r2SCAN+rVV10 predicts that Sr6TeSe5 in C2/m (at 600 K) has a phonon frequency below which 50% of the heat is carried of 54 cm⁻¹ and a phonon frequency below which 90% of the heat is carried of 106 cm⁻¹.
r2SCAN gives Sr₆TaO₈ in #225 (at T = 300 K) a cubic anharmonic force as a percentage of the harmonic force at classical thermal displacements of 21, a percentage share of four-phonon interactions in the scattering of heat-conducting phonons of 8 and a percentage contribution of tunneling to thermal conductivity of 12.
HSE06 predicts that Ca₅As₃F in #140 has an optical permittivity ε_opt of 7.63, a refractive index of 2.76, a birefringence of 0.117, a normal-incidence reflectance below the band gap of 0.219 and an electronic polarizability of 35.4 Å³ per formula unit.
HSE06 predicts that La2WN4 in Fddd has an optical permittivity ε_opt of 6.01, a refractive index of 2.45, a birefringence of 0.074, a normal-incidence reflectance below the band gap of 0.177 and an electronic polarizability of 17.8 Å³ per formula unit.